optB88-vdW//rev-vdW-DF2 predicts that the dissociation of adsorbed HCOOH to adsorbed HCO and OH on the Mo(110) surface with C6H6 preadsorbed at a coverage of 1.7 nm⁻² (surface cell area 1.75 nm²) (remark: the same calculation in rev-vdW-DF2 missed its lab check on clean surfaces' barriers; the clean surface's cell may differ in width) has a ΔΔE_TS (covered − clean, each vs. gas phase) of -0.11 eV.
rev-vdW-DF2 predicts that the decomposition of adsorbed Ru(acac)3 to adsorbed Ru(acac)2 and adsorbed acetylacetonate on the ruthenium (0001) surface precovered with 13.2 aluminum atoms per square nanometer (1.59 nm² cell, acac: acetylacetonate) (remark: this method missed its lab check on clean surfaces' barriers; the surface itself rearranges; the search may have missed a lower arrangement of the layer; DFT didn't follow the whole path; the clean surface's value is doubtful) has a ΔΔE_TS (covered − clean, each vs. gas phase) of 0.66 eV.
r2SCAN+rVV10//rev-vdW-DF2 gives the surface reaction RhF6_ads → RhF5_ads + F_ads on Rh(111) with 9.9 × 10¹⁴ cm⁻² of preadsorbed F (surface cell area 1.01 nm²) (remark: the same calculation in rev-vdW-DF2 missed its lab check on clean surfaces' barriers; the energy of spin polarization is rev-vdW-DF2's; the slab's lower magnetic state isn't used; may be off by tenths of an eV, from the treatment of spin; it binds differently on the clean surface) a ΔΔE_TS (covered − clean, each vs. gas phase) of 2.73 eV.